Compound; Case; Functional; Remark; Total spin population on the As atoms [electrons]; Total spin population on the C atoms [electrons]; Total spin population on the Ga atoms [electrons]
gallium(III) arsenide; (C_As + V_As) complex, q = -1, S = 1/2, approximately C1 symmetry; r2SCAN on HSE06 geometries; this charge is never the stable one; 0.35; 0.00; 0.65